Computed values

We ran DFT-r2SCAN on Ba2Pb in #62 and found that its barium 5p occupation number per atom is 6.0, its Ba 5p-band center vs. VBM (occupied states) is -14.29 eV, its lead 6s occupation number per atom is 1.8, its Pb 6s-band center vs. VBM (occupied states) is -7.72 eV, its lead 6p occupation number per atom is 4.4 and its Pb 6p-band center vs. VBM (occupied states) is -0.89 eV.
We ran r2SCAN+rVV10 on C10H16BrN2S4Sb in P-1 and found that its nitrogen 2p occupation number per atom is 3.2, its N 2p-band center vs. VBM (occupied states) is -5.66 eV, its hydrogen 1s occupation number per atom is 0.7, its H 1s-band center vs. VBM (occupied states) is -5.38 eV, its antimony 5s occupation number per atom is 1.9 and its Sb 5s-band center vs. VBM (occupied states) is -7.50 eV.